DFT results

At the vdW-DF3-opt1 level, AuCu2Li [I-4m2] (+2.4% biaxial strain in the (110) plane, other dimensions held) shows a calculated band gap of 0.00 eV.

At the HSE06 level, gallium vanadate [P1] (same cell size and shape as GaNbO4) shows a calculated band gap of 2.98 eV.